Calculated properties

| Compound | Case | Method | Remark | Result |
|---|---|---|---|---|
| clean Cu(111) | Ge atom (in F3Ge; bonded to 3 F, and to Cu of the surface) of reacted GeF4 (split into F3Ge (on Cu) and F (on Cu)), surface coverage 1.14 nm⁻² | PBEsol ΔSCF on r²SCAN+rVV10 geometries | not checked against measurements; a 3p hole stands in for the 3d one; other products may be lower | ΔBE(Ge 3d5/2) vs. Ge bonded to 4 F in gas-phase GeF4, after adding the work function Φ of the adsorbate-free surface -5.59 eV |
| O-precovered Ru(0001) (0.25 ML, hcp sites, 2×2) | Ge atom (in GeH3; bonded to 3 H, and to 3 Ru of the surface) of reacted GeH4 (split into GeH3 (on Ru) and H (on Ru)), surface coverage 0.99 nm⁻² | r²SCAN ΔSCF on r²SCAN+rVV10 geometries | not checked against measurements; a 3p hole stands in for the 3d one; other products may be lower | ΔBE(Ge 3d5/2) vs. Ge bonded to 4 H in gas-phase GeH4, after adding the work function Φ of the adsorbate-free surface -2.44 eV; initial-state Ge 3d5/2 binding energy shift (vs. Ge bound to 4 H in gaseous GeH4, work function of the adsorbate-free surface added) 0.99 eV; core-hole relaxation component of the germanium 3d5/2 binding energy shift relative to Ge bonded to 4 H in an isolated GeH4 molecule, vacuum-aligned by adding the work function of the adsorbate-free slab -3.43 eV |
| clean Si-Co-Si trilayer-terminated CoSi2(111) | Ge atom (in Cl3Ge; bonded to 3 Cl, and to Co of the surface) of reacted GeCl4 (split into Cl3Ge (on Co and Si) and Cl (on Co and Si)), surface coverage 0.91 nm⁻² | r²SCAN ΔSCF on r²SCAN+rVV10 geometries | not checked against measurements; a 3p hole stands in for the 3d one; other products may be lower | ΔBE(Ge 3d5/2) vs. Ge bonded to 4 Cl in gas-phase GeCl4, after adding the work function Φ of the adsorbate-free surface -3.56 eV; initial-state Ge 3d5/2 binding energy shift (vs. Ge bound to 4 Cl in gaseous GeCl4, work function of the adsorbate-free surface added) -0.76 eV; core-hole relaxation component of the germanium 3d5/2 binding energy shift relative to Ge bonded to 4 Cl in an isolated GeCl4 molecule, vacuum-aligned by adding the work function of the adsorbate-free slab -2.80 eV |